{"formula": "ZnInAlSe₄", "sg": "I4̄, tetragonal", "case": "(102)-oriented surface", "xc": "r2SCAN+rVV10", "surface energy per unit area [J m-2]": 0.69}
{"formula": "LaAsP₄", "sg": "P2₁/m, monoclinic", "case": "(100)-oriented surface", "xc": "r2SCAN+rVV10", "surface energy per unit area [J m-2]": 0.72}